Formula, Space group, Method, Remark, Result
Ba2F2Te2Zn, P-4m2, r²SCAN+rVV10 shifted to the HSE06 gap, -, ordinary refractive index at 589 nm 2.54; index of refraction for c-polarized light (589 nm) 2.37
Zr2CoGe, P21/m, r²SCAN, "metallic, and in good metals electrons carry most of the heat", bulk/shear modulus ratio 2.21; longitudinal sound velocity 5.36 km s⁻¹; speed of sound (transverse waves) 2.85 km s⁻¹; average sound velocity 3.18 km s⁻¹; characteristic Debye temperature Θ 362 K; κ_min 0.90 W/m·K
Fe4Mn, Fmmm, r²SCAN, -, average Bader charge of Mn 0.13 e; average Bader charge of Fe -0.03 e
La2PdRu, P4/mmm, r²SCAN, -, number of 4d electrons per palladium atom in filled states 9.3; barycentre of the filled part of the Pd 4d band referenced to the Fermi energy -3.02 eV
CdCl5SnTl, C2/c, r²SCAN+rVV10, -, number of 6s electrons per thallium atom in filled states 2.0; occupied Tl 6s band center relative to the valence band maximum -3.77 eV; number of 6p electrons per thallium atom in filled states 0.7; number of 4d electrons per cadmium atom in filled states 10; occupied Cd 4d band center relative to the valence band maximum -8.04 eV; number of 5s electrons per tin atom in filled states 2.0
La6RuSn2, P-62m, r²SCAN, -, mean atoms-in-molecules (AIM) basin volume for La 27.6 Å^3; mean atoms-in-molecules (AIM) basin volume for Ru 33.8 Å^3; mean atoms-in-molecules (AIM) basin volume for Sn 41.7 Å^3
Br5In2LiSn, Cmc21, r²SCAN+rVV10, -, number of 5s electrons per indium atom in filled states 1.9; occupied In 5s band center relative to the valence band maximum -2.56 eV; number of 5p electrons per indium atom in filled states 0.9; number of 5s electrons per tin atom in filled states 1.9; occupied Sn 5s band center relative to the valence band maximum -5.55 eV; number of 5p electrons per tin atom in filled states 1.5
C6H5BKN3, P-1, HSE06, -, computed band gap 5.84 eV
Ba3CaZn3, Cmcm, r²SCAN, -, "unscreened free-carrier plasma energy ħω_p 2.27 eV; minimum principal-axis bare plasma energy ħω_p,min 1.88 eV; energy of the lowest plasmon mode 8.73 eV; plasmonic FOM (−Re ε/Im ε) at 633 nm 0.95; opaque-surface solar absorptance α_sol 36 %; T_lum (film thickness 10 nm) 45 %"
Ba2Ge2NNi2, C2/m, r²SCAN, -, closest Ni–N contact distance 1.75 Å; closest Ni–Ge contact distance 2.38 Å; closest Ba–N contact distance 2.85 Å
ordered Hf0.125Zr0.625Ti0.25, Immm, r²SCAN, -, "ħω_p 2.73 eV; Fermi-surface rms average of vF 2.35 ×10⁵ m/s; ρ0λ product 17.5 ×10⁻¹⁶ Ω m²; ωp,min 2.38 eV; Drude plasma energy (maximum over directions) 2.90 eV; ρ0λ along the best axis 16.1 ×10⁻¹⁶ Ω m²"
P2Pd4Y, Cmmm, r²SCAN, -, Y 4d partial density of states at the Fermi level per eV per Y atom 0.43; Pd 4d partial density of states at the Fermi level per eV per Pd atom 0.26; P 3p partial density of states at the Fermi level per eV per P atom 0.25
Ga2Ni8Sb, C2/m, r²SCAN, -, heat of formation -0.18 eV per atom
HfZr2Pd4As4, Pm, r²SCAN, -, K0 134 GPa
BiNTi3, Cmcm, r²SCAN, "metallic, and in good metals electrons carry most of the heat", bulk/shear modulus ratio 2.15; longitudinal sound velocity 5.03 km s⁻¹; speed of sound (transverse waves) 2.70 km s⁻¹; average sound velocity 3.01 km s⁻¹; characteristic Debye temperature Θ 356 K; κ_min 0.91 W/m·K
AuH4Rb, C2/c, r²SCAN+SOC, -, spin splitting of the valence band 0.00 meV; valence-band spin-splitting constant 0.00 eV Å; spin splitting ΔCB 0.00 meV; CB spin-splitting coefficient α 0.00 eV Å
AuBr3Cs6H2, C2/m, r²SCAN+rVV10, -, effective mass of holes in the b direction 9.7 m_e; mh* (∥ c) 34 m_e
I4O12PdSr, P1, r²SCAN, -, closest I–O contact distance 1.80 Å; closest Pd–O contact distance 1.99 Å; closest Sr–O contact distance 2.58 Å
O6SnTeZn, P-31c, r²SCAN shifted to the HSE06 gap, -, refractive index in the long-wavelength limit 2.00; ion-clamped dielectric constant 4.02; refractive index n (λ = 589 nm) 2.06; static electronic birefringence 0.046; 589 nm birefringence 0.037; direct optical absorption onset E_onset at 1 μm⁻¹ 2.90 eV
dolerophanite (Cu2O5S), -, r²SCAN, -, spacing between the uppermost valence band and the next one of like spin 0.00 eV
Ba2F11Sn2Y, P32, r²SCAN, -, mean atoms-in-molecules (AIM) basin volume for Ba 24.4 Å^3; mean atoms-in-molecules (AIM) basin volume for Y 12.2 Å^3; mean atoms-in-molecules (AIM) basin volume for Sn 21.8 Å^3; mean atoms-in-molecules (AIM) basin volume for F 15.3 Å^3
AuNi3Zn2, P4/mmm, r²SCAN, -, "ħω_p 5.37 eV; Fermi-surface rms average of vF 5.93 ×10⁵ m/s; ρ0λ product 10.8 ×10⁻¹⁶ Ω m²; ωp,min 5.22 eV; Drude plasma energy (maximum over directions) 5.66 eV; ρ0λ along the best axis 9.49 ×10⁻¹⁶ Ω m²"
CaO7Si2V, C2, r²SCAN+U, -, elastic modulus c46 16.8 GPa
CdCsPrTe3, Cmcm, r²SCAN+rVV10, -, energy separation between the two highest valence bands 0.05 eV